Formula  Symmetry  Case  Functional  Shortest Pb–Se separation, defect charge 0 [Å]  Δr(Pb) from the lattice site, q = 0 [Å]  Shortest Pb–Se separation, defect charge -2 [Å]  Δr(Pb) from the lattice site, q = -2 [Å]
cristobalite-like GeSe2  I-42d  Pb at the Ge position  HSE06  2.61  0.03  2.81  0.59